DFT results

Ir1 Nb5 Rh4(110) surface (P4/mmm, No. 123), 4.0 Å film / r2SCAN+D3(BJ)-ATM / work function: 4.2 eV
Ag4 Sb1 Sn1(110) surface (P4/mmm, No. 123), 10.5 Å film / PBEsol / work function: 4.4 eV
Au1 Bi1 Sr1(11-20) surface (P63mc, No. 186), 12.1 Å film / r2SCAN / work function: 3.6 eV
HfPtPdCu (I-4m2), (100) surface, 4.0 Å film / SOGGA / work function: 4.5 eV
C4 Ta3 Ti1(11-20) surface (R-3m, No. 166), 7.8 Å film / r2SCAN+SOC / work function: 3.9 eV
F6 In1 Pt1 (C2/m, No. 12), free-standing 2D crystal, 1 layer / optB88-vdW / work function: 6.6 eV
Al1 Ti2 W1(110) surface (Fm-3m, No. 225), 11.1 Å film / r2SCAN / work function: 4.5 eV
FeNi3P2 (C2/c), (110) surface, 13.5 Å film / r2SCAN / work function: 4.8 eV
Fe1 Pt2 W1(100) surface (I4/mmm, No. 139), 3.8 Å film / PBEsol / work function: 5.2 eV
Nb2CoSi2 (C2/m), (010) surface, 5.5 Å film / r2SCAN+rVV10 / work function: 4.6 eV
Sc3RhAl3Sn2 (P-62m), (10-10) surface, 18.0 Å film / HISS / work function: 3.8 eV
Hf2TaGe6 (C222), (001) surface, 6.9 Å film / PBEsol / work function: 4.0 eV